Computed values

| Compound | Symmetry | Case | Functional | Remark | Result |
|---|---|---|---|---|---|
| Au6In3Sb2 | P21/c | (001) surface, 9.8 Å film | rev-vdW-DF2 | doubtful: the cells may differ in a second way, such as a distortion that only some of them made, so their differences needn't come from the stated change | work function 4.6 eV |
| HfZrMoIr | F-43m | - | PBEsol | without LO-TO splitting | highest zone-center phonon 201 cm-1 |